Crystal & Symmetry & System & Method & ΔE$_f$ [eV/atom] \\
\hline
CaMn3Al9 & C2/m & - & r2SCAN & -0.27 \\
orthorhombic InSiAs & Imm2, orthorhombic & - & r²SCAN+rVV10 & -0.15 \\
monoclinic Y$_2$BC & C2/m, monoclinic & - & vdW-DF3-opt2 & -0.49 \\
hexagonal Hf$_{10}$Ga$_3$Sb$_3$ & P-62m, hexagonal & - & r2SCAN & -0.55 \\
hexagonal TaV & P6$_3$/mmc, hexagonal & - & r2SCAN & -0.08 \\
orthorhombic CrVO$_4$ & - & - & r²SCAN+U+rVV10 & -2.35 \\
orthorhombic GdTeI & Pmmn, orthorhombic & - & r2SCAN & -1.64 \\
trigonal CoNiSb$_2$ & P-3m1, trigonal & - & r2SCAN & -0.13 \\
triclinic Hg$_8$Zn$_3$RuTe$_{12}$ & P1, triclinic & no spin & r²SCAN+rVV10 & -0.17 \\
orthorhombic Mg$_4$CdSe$_5$ & Cmc2$_1$, orthorhombic & - & r2SCAN & -1.33 \\
CsGaBi & P4/nmm & - & r²SCAN+rVV10 & -0.36 \\
BaCu2Te2 & Pnma & - & r2SCAN & -0.87 \\